Simulation summary

F on O's site in amorphous In-Ga oxide (In:Ga = 1:2), at an O site originally bonded to Ga at 1.89 Å, Ga at 2.10 Å, In at 2.21 Å, In at 2.24 Å
functional: DFT-HSE06
remark: a learned potential made the glass; not checked against measurements; one site in one model; includes a lasting rearrangement of the glass
(+/-) defect level below the bottom of the conduction band: -0.70 eV

OH/H-terminated Si(100)-(2×1) (one of each per dimer, all OH on the same side of the dimer row), surface O atom (bonded to Si, and to Zr of the adsorbate; 0.1 Å above the adsorbate-free surface's top heavy atom) beside reacted ZrCp(NMe2)3 (turned into C11H24N3Zr (with H from the slab, on O)), adsorption density 0.85 nm⁻²
functional: r2SCAN ΔSCF on r2SCAN+rVV10 geometries
remark: its lab check passed, but had no case like this; other products may be lower
BE(O 1s) relative to E$_{vac}$ of the surface prior to adsorption (single-line experimental calibration): 534.73 eV

gas-phase dissociative electron attachment e⁻ + EtC≡CEt → CH3CH2CCCH2CH2⁻ + H, parent molecule: 3-hexyne
functional: B2GP-PLYP-D3(BJ)//ωB97X-D3(BJ)
remark: not checked against measurements
thermochemical threshold E$_{th}$(0 K): 4.16 eV

β-trisilicon tetranitride (P6$_{3}$/m, #176), boron-for-silicon substitution neighboring a carbon-for-silicon substitution, charge 0, spin 1/2, about C1 symmetry, nucleus: N with 3 Si at 1.73 Å, 2.8 Å from the atom with the most spin
functional: r2SCAN on HSE06 geometries
remark: in a test radical the isotropic part was over 25% off the all-electron value
isotropic ¹⁴N hfcc: 1.52 MHz
¹⁴N dipolar HFCC A$_{dip}$ (A∥ = A$_{iso}$ + 2A_dip): 1.20 MHz

unsupported 8-cation-layer (101) slab cleaved from ferroelectric o-HfO$_{2}$ (Pca21), polarized along c, with NH$_{2}$⁻ and H⁺ bound to the positive and negative surfaces respectively, each at a coverage of 1 per 36 Å²
functional: r2SCAN+rVV10
remark: not checked against measurements
film-center polar displacement along the bulk polar direction divided by the bulk polar displacement: 109 %
mid-film cation–anion polar displacement (in-plane magnitude): 0.213 Å
polar displacement of cations relative to anions at the film center, toward the positive surface: 0.231 Å

reaction Ti(N(CH3)2)2(CH3)Cl* → Ti(N(CH3)2)2Cl* + CH3* on Al-terminated γ-TiAl(110)
functional: harmonic transition-state theory on optB88-vdW//rev-vdW-DF2
remark: the same calculation in rev-vdW-DF2 missed its lab check on barriers
log10(k$_{f}$/s⁻¹) at 200 °C: 7.9
log10(k$_{f}$/s⁻¹) at 300 °C: 8.9
log10(k$_{f}$/s⁻¹) at 400 °C: 9.6
base-10 logarithm of the per-site reverse rate constant in s⁻¹ at 300 °C and unit coverages: 5.5

GeS$_{2}$ with an amorphous structure, one He atom, deepest energy well in a single cell, centered 3.64 Å from the closest atom of the undisturbed matrix, with a closest contact of 3.65 Å between He and S
functional: r2SCAN+rVV10
remark: not checked against measurements; a learned potential made the glass
ΔE$_{sol}$ (free gas → dissolved state, negative if exothermic): -0.03 eV
zero-point energy correction to the solution energy: 0.01 eV

the aqueous cleavage of the Ge-Sn bond of GeF3-SnH3 (a cluster model of GeSn) by HF, 3 further explicit waters, etchant at 1 mol/L, a second alternative to the lowest path found, associative path
functional: PBE0-D3(BJ)/SMD//B3LYP-D4
remark: this method missed its lab check
effective activation Gibbs energy at 25 °C (maximum rise above the lowest preceding minimum, reactants included): 188.0 kJ/mol

H atom transfer from adsorbed CH$_{3}$CCH$_{2}$ to the Al-terminated θ-CuAl$_{2}$(001) surface, leaving CH$_{3}$CCH*
functional: harmonic transition-state theory on r2SCAN+rVV10//rev-vdW-DF2
remark: the same calculation in rev-vdW-DF2 missed its lab check on barriers
log10(k$_{f}$/s⁻¹) at 200 °C: 1.7
log10(k$_{f}$/s⁻¹) at 300 °C: 3.8
log10(k$_{f}$/s⁻¹) at 400 °C: 5.2
base-10 logarithm of the per-site reverse rate constant in s⁻¹ at 300 °C and unit coverages: 6.7

gaseous GeCl2Br2, name: dibromodichlorogermane
functional: ωB97M-V//ωB97X-D3(BJ)
first vertical ionization energy: 11.07 eV

aqueous Si-C bond breaking with water as the reactant (Si(CH$_{2}$SiH$_{3}$)F$_{2}$-CH$_{2}$SiH$_{3}$ cluster for SiC or SiCO), in neat water with 3 additional explicit waters, direct route without adduct formation
functional: LC-ωPBE-D3(BJ)/SMD//B3LYP-D4
remark: this method missed its lab check
effective activation Gibbs energy at 25 °C (maximum rise above the lowest preceding minimum, reactants included): 169.8 kJ/mol
log10 of the per-bond transition state theory rate in s⁻¹ at 25 °C in pure H2O: -17.0

glassy InGaZnO$_{4}$, O atom (bonded to 2 In, 1 Ga and 1 Zn; 2.97 Å from the defect) at an O vacancy holding two H (charge 0; as two H on metals; the missing O was bonded to 1 Ga and 3 Zn; nearest metals Zn at 1.7 Å, Zn at 1.9 Å, Zn at 2.5 Å, Ga at 3.1 Å and In at 3.4 Å)
functional: HSE06 on r2SCAN geometries
remark: such values missed their lab check; a learned potential made the glass
¹⁷O quadrupole coupling constant (C_Q): -1.58 MHz